Calculated properties

Formula	Method	IQE at 1000 A/cm² [%]
Ba in 6 nm of Ga23In13N36	drift-diffusion with HSE06 capture coefficients and radiative matrix elements, and fixed Auger coefficients	26.2
4-nm-thick Be-doped Ga$_{17}$In$_{19}$N$_{36}$	drift-diffusion with HSE06 capture coefficients and radiative matrix elements, and fixed Auger coefficients	0.973